* Zn2SnSe3S [Cm]: PBEsol+U (remark: doubtful: it includes the strain energy of another functional's geometry) energy of mixing from Zn2SnSe4 and Zn2SnS4 in the I-42m structure 2.865 meV/atom